First-principles data

Co₃GeSi₂W₃ in P-62m; SevenNet-0 (machine-learned potential); K0: 234 GPa
HfTi4Se10 in P-3m1, +1.2% biaxial strain in the (0001) plane; SCAN; calculated bandgap: 0.00 eV